First-principles data

r2SCAN+rVV10 predicts that Ta5 cluster on W(110) (unreacted with the surface) (remark: this method missed its lab check) has an energy of the heaped or upright form less the flat-lying form of 1.67 eV.
rev-vdW-DF2 predicts that a supported Ru_4 cluster on bare α-MoO$_3$(010) (unreacted with the surface) (remark: the same calculation in r2SCAN+rVV10 missed its lab check; an atom lies within the surface) has an energy of the heaped or upright form less the flat-lying form of 1.21 eV.
PBEsol gives a supported Co_3 cluster on bare GaN(10$\bar{1}$0) (unreacted with the surface) (remark: the same calculation in r2SCAN+rVV10 missed its lab check; a much lower form may have been missed) an energy of the heaped or upright form less the flat-lying form of 2.32 eV.
PBEsol predicts that a supported W_4 cluster on bare TiC(100) (unreacted with the surface) (remark: the same calculation in r2SCAN+rVV10 missed its lab check) has an energy of the heaped or upright form less the flat-lying form of 3.14 eV.
rev-vdW-DF2 predicts that Ni_3 on Si(111) terminated with 1 ML CH$_3$, counted as one CH$_3$ per top Si atom (unreacted with the surface) (remark: the same calculation in r2SCAN+rVV10 missed its lab check; an atom lies within the surface; may include a change of the surface itself; the flat form isn't level) has an energy of the heaped or upright form less the flat-lying form of 1.50 eV.
PBEsol gives a 3-atom Ru cluster on bare wurtzite ZnO(10-10) (unreacted with the surface) (remark: the same calculation in r2SCAN+rVV10 missed its lab check; the flat form isn't level) an energy of the heaped or upright form less the flat-lying form of 0.77 eV.
PBEsol gives a cluster of 6 Ag atoms on the clean β-Si$_3$N$_4$(0001) surface (unreacted with the surface) (remark: the same calculation in r2SCAN+rVV10 missed its lab check; the surface is metastable, as it has a lower form; the flat form isn't level) an energy of the heaped or upright form less the flat-lying form of -0.20 eV.
r2SCAN+rVV10 gives a 2-atom Cu cluster on monolayer WSe2 (unreacted with the surface) (remark: this method missed its lab check) an energy of the heaped or upright form less the flat-lying form of -0.14 eV.
RPBE gives Ru_4 on clean tetragonal W$_2$N(001) (β-Mo$_2$N structure) (unreacted with the surface) (remark: the same calculation in r2SCAN+rVV10 missed its lab check; rests on an intact structure that is metastable against reacting with the surface; the surface is metastable, as it has a lower form) an energy of the heaped or upright form less the flat-lying form of 0.65 eV.
r2SCAN+rVV10 gives a 5-atom Mo cluster on bare RuAl(110) (unreacted with the surface) (remark: this method missed its lab check; the slab's magnetism may be an artefact) an energy of the heaped or upright form less the flat-lying form of 0.60 eV.
r2SCAN+rVV10 predicts that a supported Mo_4 cluster on bare α-Al$_2$O$_3$(0001) (unreacted with the surface) (remark: this method missed its lab check; the flat form isn't level) has an energy of the heaped or upright form less the flat-lying form of -0.10 eV.
PBEsol predicts that Ti6 cluster on Cu(100) (unreacted with the surface) (remark: the same calculation in r2SCAN+rVV10 missed its lab check; a larger cell may hold a lower, longer shape; rests on an intact structure that is metastable against reacting with the surface; its magnetic state differs between methods) has an energy of the heaped or upright form less the flat-lying form of 0.25 eV.
PBEsol gives an adsorbed Pt 3-mer on O-modified Ru(0001) (2×2 adlayer, θ = 1/4, hcp threefold sites) (unreacted with the surface) (remark: the same calculation in r2SCAN+rVV10 missed its lab check) an energy of the heaped or upright form less the flat-lying form of 1.39 eV.
PBEsol gives Ru6 cluster on Rh(111) (unreacted with the surface) (remark: the same calculation in r2SCAN+rVV10 missed its lab check; its magnetic state differs between methods) an energy of the heaped or upright form less the flat-lying form of 0.98 eV.
r2SCAN+rVV10 predicts that a 2-atom Rh cluster on bare MgO(100) (unreacted with the surface) (remark: this method missed its lab check) has an energy of the heaped or upright form less the flat-lying form of 0.52 eV.
PBEsol gives Ni_5 on monolayer h-BN (unreacted with the surface) (remark: the same calculation in r2SCAN+rVV10 missed its lab check) an energy of the heaped or upright form less the flat-lying form of -1.43 eV.